[r²SCAN] Mg3Zn2 in Immm, No. 71: minimum Zn–Zn interatomic distance = 2.47 Å, minimum magnesium–zinc bond distance d_min = 2.70 Å
[r²SCAN] Cs3U2O6(PO4) in C2/c, No. 15: minimum phosphorus–oxygen bond distance d_min = 1.54 Å, minimum uranium–oxygen bond distance d_min = 1.85 Å, minimum cesium–oxygen bond distance d_min = 3.00 Å